- Cu3In(100) slab [No. 139], 5.7 Å slab: r2SCAN+SOC (remark: doubtful) density of states N(E) averaged over approximately EF ± 0.2 eV 0.410 states/eV per atom
- IrRhPd(10-10) slab [No. 164], 9.4 Å slab: HSE06 density of states N(E) averaged over approximately EF ± 0.2 eV 0.894 states/eV per atom
- BaIn2Ga2(100) slab [No. 139], 9.5 Å slab: MS-B86bl density of states N(E) averaged over approximately EF ± 0.2 eV 0.532 states/eV per atom
- Ti3WIr2 [P4/mmm]: rev-vdW-DF2 density of states N(E) averaged over approximately EF ± 0.2 eV 0.660 states/eV per atom
- Ta5Ga3, (100) film, about 10 Å thick, with Al for the outermost Ga: HSE06 density of states N(E) averaged over approximately EF ± 0.2 eV 0.564 states/eV per atom
- CaAgCuSi2(100) slab [No. 119], 4.1 Å slab: r2SCAN+rVV10+SOC density of states N(E) averaged over approximately EF ± 0.2 eV 0.573 states/eV per atom
- TaRu2Fe [No. 225]: PBEsol density of states N(E) averaged over approximately EF ± 0.2 eV 0.653 states/eV per atom, average vF 3.240 10⁵ m/s, spin polarization P close to the Fermi level -20.36 %, max. atomic spin moment ms 3.131 μB
- TaAl(001) slab [No. 141], 10.7 Å slab: r²SCAN density of states N(E) averaged over approximately EF ± 0.2 eV 0.515 states/eV per atom
- TiMnRh2 [P4/mmm], (110) surface, 8.7 Å film: r²SCAN density of states N(E) averaged over approximately EF ± 0.2 eV 0.592 states/eV per atom, spin polarization P close to the Fermi level 9.27 %, max. atomic spin moment ms 4.109 μB
- AmOCl(100) slab [No. 129], 5.9 Å slab: r²SCAN (remark: doubtful) density of states N(E) averaged over approximately EF ± 0.2 eV 0.655 states/eV per atom, spin polarization P close to the Fermi level 100 %
- Fe4Ge(110) slab [No. 87], 13.1 Å slab: HSE12s density of states N(E) averaged over approximately EF ± 0.2 eV 0.196 states/eV per atom, spin polarization P close to the Fermi level -1.22 %, max. atomic spin moment ms 3.329 μB
- Sc8Te(10-10) slab [No. 189], 7.2 Å slab: r2SCAN+SOC density of states N(E) averaged over approximately EF ± 0.2 eV 1.412 states/eV per atom
- Pt5Ni4, slab model of the (001) surface, ~8 Å thick ({210} of the parent cubic lattice), outermost Ni replaced by Cu: MVS density of states N(E) averaged over approximately EF ± 0.2 eV 0.895 states/eV per atom, spin polarization P close to the Fermi level -52.77 %, max. atomic spin moment ms 0.844 μB
- MgLaRu(10-10) slab [No. 189], 12.5 Å slab: MGGAC density of states N(E) averaged over approximately EF ± 0.2 eV 0.516 states/eV per atom
- IrNi2(001) slab [No. 139], 20.6 Å slab: rev-vdW-DF2 density of states N(E) averaged over approximately EF ± 0.2 eV 1.720 states/eV per atom
- Ti4AuGaC2(11-20) slab [No. 187], 7.6 Å slab: HSE06 density of states N(E) averaged over approximately EF ± 0.2 eV 0.407 states/eV per atom